Task: estimate the r2SCAN+rVV10 result for a freestanding (001)-oriented Hf0.5Zr0.5O2 thin film 6 cation layers thick, cut from the ferroelectric orthorhombic Pca2_1 phase (polar axis c, Hf and Zr in alternate planes, 1×2 cell, with 3 × (OH⁻ added on the positive face and H⁺ added on the negative face) per 53 Å² cell) (remark: not checked against measurements).
Answer: mean bond length of O bound to 2 cations (at the polarization's positive face) 1.99 Å, mean Bader charge of O bound to 2 cations (at the polarization's positive face) -1.28 e, mean bond length of O bound to 3 cations (at the polarization's positive face) 2.07 Å, mean Bader charge of O bound to 3 cations (at the polarization's positive face) -1.30 e, mean bond length of O bound to 4 cations (at the polarization's positive face) 2.21 Å and mean Bader charge of O bound to 4 cations (at the polarization's positive face) -1.36 e

Q: What does DFT-PBEsol give for layered hexagonal (held flat) AlN with Mg on 16.7% of the cation sites and Ta on 8.33% of the cation sites (clamped to the wurtzite phase's (0001) plane at +1% biaxial strain, one quasi-random Al36Mg8Ta4N48 cell) (remark: not checked against measurements)?
A: The lattice constant a is 3.221 Å and the lattice constant c is 4.380 Å.

Q: What does LDA on r2SCAN+rVV10 geometries give for a free-standing (110) slab of monoclinic (P21/c) ZrO2 with 8 cation layers (with 1 NH3 taken up on each face per 39 Å² cell) (remark: not checked against measurements; sensitive to the arrangement of H)?
A: The magnitude of the difference between its faces' vacuum levels is 0.00 eV.

Q: What does transition-state theory on r2SCAN+rVV10 give for tetrakis(dimethylamido)titanium adsorbed on a full inhibitor layer of acetylacetone (enol) (bound by Hacac + NH2* → C5H7O2* + NH3; 3.4 per nm²) on amorphous Si3N4 with 4.3 NH2 and 4.3 NH per nm² (1.16 nm² cell, gas at 10 Pa) (remark: not checked against measurements; one patch of a glass that a learned potential made; the slab has a lower form; with estimated vibrations)?
A: The log10 of the equilibrium fractional coverage by the intact molecule, ignoring reactions (250 °C) is -8.7.

Q: What does CCSD(T)//ωB97X-D3(BJ) give for gaseous B(SH) (name: (sulfanyl)boron) (remark: not checked against measurements)?
A: The vertical ionization energy is 9.32 eV, the adiabatic ionization energy is 9.20 eV, the vertical electron affinity is 0.10 eV, the adiabatic electron affinity is 0.39 eV and the anion vertical detachment energy is 0.51 eV.

Q: What does r2SCAN on HSE06 geometries give for interstitial Zr in diamond cubic Si (Fd-3m) (charge +2, spin 1, about C3v symmetry, nucleus: Zr with 10 Si at 2.52 to 2.85 Å, part of the defect and with the most spin) (remark: hardly checked against measurements for such a metal; the orbital term is left out, and may be large; the isotropic part lacks core polarization; in a test radical the isotropic part was over 25% off the all-electron value)?
A: The axial ⁹¹Zr hyperfine coupling b (A∥ = a + 2b) is 2.10 MHz.

Task: estimate the DFT-r2SCAN result for an O atom (bonded to 1 In, 1 Ga and 1 Zn; 3.60 Å from the defect) at an O vacancy (charge +2; the missing O was bonded to 2 Ga and 1 Zn; nearest metals Zn at 2.2 Å, Ga at 2.3 Å, Ga at 2.3 Å, Ga at 3.0 Å and Ga at 3.2 Å) in a-In–Ga–Zn–O with cation ratio In:Ga:Zn = 1:2:1 (remark: such values missed their lab check; a learned potential made the glass).
Answer: quadrupole coupling C_Q of ¹⁷O 4.31 MHz and field-gradient asymmetry η 0.78

Task: estimate the DFT-r2SCAN result for the perfect 60° dislocation in ZnS (F-43m) (Burgers vector 1/2⟨110⟩, line along ⟨110⟩, glide plane (111), lowest core structure found, dipole array with cores 18 Å apart) (remark: not checked against measurements).
Answer: smallest bond angle (at the Zn core) 58 degrees, largest bond angle (at the Zn core) 149 degrees, lowest change in an atom's Voronoi volume from the bulk (at the Zn core) -6.3 % and highest change in an atom's Voronoi volume from the bulk (at the Zn core) 17.4 %

Task: estimate the r2SCAN ΔSCF on r2SCAN+rVV10 geometries result for a surface Ru atom (bonded to 9 Ru, and to C of the adsorbate; 1.2 Å below the adsorbate-free surface's top heavy atom; one of 2 alike) beside reacted InMe3 (split into CH3In (on Ru) and 2 × CH3 (on Ru)) on Ru(0001), with a quarter layer of O in hcp hollows (2×2) (coverage 0.99 per nm²) (remark: its lab check passed, but had no case like this; other products may be lower).
Answer: core-level Ru 3d5/2 binding energy (from the Fermi level, calibrated to one measured line) 279.63 eV, core-level Ru 3d5/2 binding-energy shift (relative to the substrate's own line) -0.36 eV, initial-state part of the Ru 3d5/2 shift (relative to the substrate's own line) -0.32 eV and final-state (screening) part of the Ru 3d5/2 shift (relative to the substrate's own line) -0.04 eV

Task: estimate the r2SCAN+rVV10 on rescaled r2SCAN geometries result for one O atom captured by the Ti monovacancy in orthorhombic titanium monosilicide (Pnma) (O next to 1 Si and 2 Ti, including the vacancy's formation, O taken from O2 gas, removed Ti referred to the pure element) (remark: not checked against measurements).
Answer: solution energy (without zero-point energy) 1.08 eV and solution energy (with zero-point energy from r2SCAN) 1.10 eV

Task: estimate the DFT-r2SCAN result for Co at the Σ9 symmetric tilt grain boundary with [1-10] tilt axis and (221) habit plane in fcc Rh (substituting on the most compressed Rh site, one solute atom per 0.87 nm²) (remark: this method missed its lab check).
Answer: segregation energy from a substitutional site in bulk Rh (negative if bound) -0.08 eV

Task: estimate the DFT-HSE06 result for Ni on B's site in zinc-blende BP (F-43m) (with the pure elements as reservoirs) (remark: a hybrid suits this metal reservoir poorly; not checked against measurements).
Answer: formation energy with Fermi level in mid gap 2.89 eV, most stable charge with Fermi level in mid gap 0.00 e, formation energy with Fermi level at valence band top (charge +1) 2.56 eV, formation energy with Fermi level at valence band top (charge 0) 2.89 eV, formation energy with Fermi level at valence band top (charge -1) 4.01 eV and formation energy with Fermi level at valence band top (charge -2) 5.85 eV

Q: What does B2GP-PLYP-D3(BJ)//ωB97X-D3(BJ) give for the gas-phase dissociative ionization e⁻ + tBuCl → tBu + Cl⁺ + 2 e⁻ (parent molecule: tert-butyl chloride) (remark: this method's mean absolute error is over its lab check's limit)?
A: The thermochemical threshold energy at 0 K is 16.39 eV.

Q: What does r2SCAN ΔSCF on r2SCAN+rVV10 geometries give for a Cl atom (bonded to H, and to Ti of the surface) of intact adsorbed HCl on bare C54-TiSi2(001) (coverage 0.64 per nm²) (remark: not checked against measurements; the thin slab distorts; the surface is metastable, as it has a lower form; at best metastable, as a reacted form is lower)?
A: The core-level Cl 2p3/2 binding-energy shift (relative to Cl bonded to H in gaseous HCl, after adding the adsorbate-free surface's work function) is -2.47 eV, the initial-state part of the Cl 2p3/2 shift (relative to Cl bonded to H in gaseous HCl, after adding the adsorbate-free surface's work function) is 1.30 eV and the final-state (screening) part of the Cl 2p3/2 shift (relative to Cl bonded to H in gaseous HCl, after adding the adsorbate-free surface's work function) is -3.77 eV.

Task: estimate the optB88-vdW//rev-vdW-DF2 result for the decomposition of surface-bound Co(CH2CHCH2)(CO) to surface-bound Co(CH2CHCH2) and CO on silicon-terminated CoSi2(111) (remark: the same calculation in rev-vdW-DF2 missed its lab check).
Answer: activation barrier from the adsorbed reactant 0.42 eV

Task: estimate the HSE06 ΔSCF on r2SCAN+rVV10 geometries result for an In atom (in CH3In; bonded to C, and to 2 Ge of the surface) of reacted InMe3 (split into CH3In (on Ge) and 2 × CH3 (on Si)) on (100)-oriented Si0.5Ge0.5 in the 2×1 dimer reconstruction with one chemisorbed H at every dimer atom (coverage 0.82 per nm²) (remark: its lab check passed, but had no case like this; one random arrangement of the alloy; its calibration, in a metal, may not carry over; other products may be lower).
Answer: core-level In 3d5/2 binding energy (from the vacuum level of the adsorbate-free surface, calibrated to one measured line) 449.32 eV

Q: What does DD-RSH-CAM give for the C_Si defect in low quartz (silicon dioxide)?
A: The emission width at 300 K (electron capture at charge +1) is 1.17 eV.

Q: What does PBE0-D3(BJ)//ωB97X-D3(BJ) give for the gas-phase dissociative electron attachment e⁻ + SnMeBr2 → SnMeBr + Br⁻ (remark: not checked against measurements)?
A: The thermochemical threshold energy at 0 K is -1.15 eV.

Q: What does r2SCAN+rVV10//rev-vdW-DF2 give for C2H2 on the Mo/Si-terminated (110) surface of tetragonal MoSi2 (remark: the same calculation in rev-vdW-DF2 missed its lab check)?
A: The adsorption energy (negative if bound) is -3.34 eV and the formation energy (against CH4(g) and H2(g)) is 1.57 eV.

Q: What does HSE06 (partly with r2SCAN force constants) + T-matrix and Boltzmann transport give for the H_O defect in wurtzite beryllia (charge -1, H relaxed off the site, like an interstitial beside a vacancy, no free-carrier scattering, 1e20 defects/cm³, averaged over directions) (remark: the same calculation in r2SCAN missed its lab check on dopants that give free carriers; the defect's scattering is probably a little low)?
A: The lattice thermal conductivity at 200 K is 243 W/(m K), the lattice thermal conductivity at 400 K is 135 W/(m K) and the lattice thermal conductivity at 600 K is 97.8 W/(m K).

Q: What does rev-vdW-DF2 give for SiCl2N(CH3)2(a) → SiClN(CH3)2(a) + Cl(a) on the Si-terminated (112) face of the tetragonal polymorph of WSi2 (remark: this method missed its lab check)?
A: The activation barrier from the adsorbed reactant is 0.23 eV.

Task: estimate the rev-vdW-DF2 result for the elementary step Mo(NH)F6* → Mo(HF)NF5* on β-Mo2N(001) with Mo/N termination (remark: a reactant or product has no intact minimum; further bonds break past the saddle).
Answer: N-H distance in the transition state (breaking bond) 1.23 Å, F-H distance in the transition state (forming bond) 1.21 Å, magnitude of the transition state's imaginary frequency (rigid slab) 973 cm-1, net Bader charge on the adsorbate in the transition state -1.75 e and zero-point correction to the forward barrier -0.12 eV

Q: What does RPBE//rev-vdW-DF2 give for the reaction Al(N(CH3)2)(iPr-amd)* → Al(iPr-amd)* + N(CH3)2* on Al-terminated θ-CuAl2(001) (iPr-amd: N,N'-diisopropylacetamidinate) (remark: the top lies below the separated reactants or products)?
A: The activation barrier from the adsorbed reactant is 0.84 eV.

Q: What does B2GP-PLYP-D3(BJ)//ωB97X-D3(BJ) give for the CF2BrCFBr + F channel of gas-phase CF2BrCF2Br dissociation (parent molecule: 1,2-dibromotetrafluoroethane) (remark: not checked against measurements)?
A: The bond dissociation energy at 0 K is 4.77 eV.

Q: What does r2SCAN+rVV10//rev-vdW-DF2 give for SiI3N(CH3)2 on Si-terminated NbSi2(10-12) (remark: the same calculation in rev-vdW-DF2 missed its lab check on binding energies)?
A: The harmonic free energy of adsorption at 10 Pa (200 °C) is 0.49 eV, the harmonic free energy of adsorption at 10 Pa (300 °C) is 0.79 eV and the harmonic free energy of adsorption at 10 Pa (400 °C) is 1.10 eV.

Q: What does DFT-r2SCAN give for Ru_Si-V_Si pair in cubic ruthenium monosilicide (Pm-3m) (remark: this method missed its lab check on diffusion in compounds; uses lower magnetic states in which it wasn't relaxed)?
A: The migration barrier is 1.98 eV and the activation energy of diffusion, formation plus migration (stoichiometric crystal at 300 °C) is 6.97 eV.

Task: estimate the DFT-r2SCAN result for H interstitial in amorphous Ga-Zn-O (Ga:Zn = 1:1) (charge -1, with H bonded to Zn at 1.65 Å, Zn at 1.82 Å, and 2.68 Å from the nearest O) (remark: a learned potential made the glass; this method's wavenumbers just missed their lab check).
Answer: highest harmonic wavenumber of H 1551 cm-1 and Bader charge of H -0.45 e

Q: What does r2SCAN+rVV10 give for the reaction Si-CH3 + HCl → Si-Cl + CH4 of one molecule with one Si-CH3 bond in porous organosilicate glass (SiCOH) with two methyl groups to three Si (modelled as Si27C18O45H54) (at one 1.84 Å bond picked as typical, with the attacked Si bonded to 3 O and 1 C, and the leaving C to 3 H and 1 Si at angles of 111°, 111° and 112° to the bond) (remark: this method missed its lab check on reaction energies; the glass is a bond-switching model)?
A: The reaction energy (from the free gas and the empty glass, with the by-product removed to the gas, negative if favourable) is -1.11 eV.

Q: What does scalar-relativistic r2SCAN give for an isolated neutral Co–Y atom pair (lowest electronic state found, relative to the separate atoms) (remark: not checked against measurements; r2SCAN's free Co atom has a configuration that isn't the lowest in CCSD(T))?
A: The interaction energy (0.9 Å apart) is 166.8 eV, the interaction energy (1 Å apart) is 97.33 eV, the interaction energy (1.1 Å apart) is 57.02 eV, the interaction energy (1.2 Å apart) is 32.64 eV, the interaction energy (1.3 Å apart) is 17.66 eV and the interaction energy (1.4 Å apart) is 8.563 eV.

Q: What does r2SCAN+rVV10 give for wurtzite Zn0.67Mg0.33O with Ce on 4.17% of the cation sites and compensating vacancies on 4.17% of the cation sites (stress-free, one quasi-random Zn28Mg16Ce2O48 cell, single domain) (remark: not checked against measurements)?
A: The elastic constant C11 is 170 GPa, the elastic constant C12 is 106 GPa, the elastic constant C13 is 92 GPa, the elastic constant C33 is 130 GPa and the elastic constant C44 is 41 GPa.

Task: estimate the PBE0-D3(BJ)//ωB97X-D3(BJ) result for the gas-phase dissociative electron attachment e⁻ + SiMe(OMe) → Si(OMe) + CH3⁻ (remark: not checked against measurements).
Answer: thermochemical threshold energy at 0 K 3.14 eV

Q: What does HSE06 on r2SCAN geometries give for a Zn atom (bonded to 4 O; 3.03 Å from the defect) (the higher in coupling of 2 such) at interstitial H (charge -1; as H on metal; nearest metals Ga at 1.6 Å, Zn at 2.6 Å, Zn at 2.9 Å, Zn at 3.0 Å and Zn at 3.0 Å) in a-In–Ga–Zn–O with cation ratio In:Ga:Zn = 1:1:4 (remark: such values missed their lab check; a learned potential made the glass; usually not the lowest form at this charge)?
A: The quadrupole coupling C_Q of ⁶⁷Zn is 13.7 MHz.